DFT results

| compound | case | theory | remark | initial-state O 1s binding-energy shift (relative to its element's mean in the defect-free film) [eV] | initial-state O 1s binding-energy shift (relative to the same atom without the defect) [eV] |
|---|---|---|---|---|---|
| amorphous indium gallium zinc oxide with an atomic ratio of In:Ga:Zn = 3:2:1 | O atom (bonded to 3 In and 1 Ga; 2.78 Å from the defect) at interstitial H (charge -1; as H on metal; nearest metals In at 1.9 Å, In at 2.2 Å, In at 2.7 Å, In at 2.8 Å and Ga at 2.9 Å) | r²SCAN | not checked against measurements; a learned potential made the glass; usually not the lowest form at this charge; without the cell's charged background, about 0.2 eV higher per unit of positive charge; with the core hole its sign may differ | 0.17 | -0.18 |